compound & system & functional & remark & electronic contribution to the reaction energy [eV] & ΔG at 200 °C with each gas at 1 bar [eV] & ΔG at 300 °C with each gas at 1 bar [eV] & ΔG at 400 °C with each gas at 1 bar [eV] \\
\hline
reaction Ru(cymene)(chd)(g) + 43/2 O2(g) → Ru(s) + 16 CO2(g) + 11 H2O(g) & chd: 1,3-cyclohexadiene, cymene: p-cymene & optB88-vdW//rev-vdW-DF2 & this method missed its lab check, putting depositions too far uphill & -88.43 & -90.76 & -91.35 & -91.94 \\
overall reaction Mo(C$_{6}$H$_{6}$)$_{2}$ (g) → Mo (s) + 2 C$_{6}$H$_{6}$ (g) & - & RPBE//rev-vdW-DF2 & this method missed its lab check, putting depositions too far uphill & -1.85 & -2.63 & -2.79 & -2.95 \\